Simulation summary

Sc2AsBi (P4/mmm)
functional: MACE-MPA-0 (machine-learned potential)
enthalpy of formation: -0.9 eV/atom

PbLi2GeS3Se (Cmm2), Cm ordering, 44% unlike pairs
functional: WC
remark: doubtful: it includes the strain energy of another functional's geometry
enthalpy of formation: -0.9 eV/atom

RuSrTeO6 (P-31c)
functional: N12
enthalpy of formation: -1.5 eV/atom

VZrHfTe6 (R3)
functional: rVV10
enthalpy of formation: -0.6 eV/atom